With r2SCAN+rVV10, we obtain for amorphous Al46Zr38Hf16 oxide (remark: a learned potential made the glass) an average Z*(Al) of 2.98 e, an average Z*(Hf) of 4.83 e, an average Z*(O) of -2.28 e and an average Z*(Zr) of 4.97 e.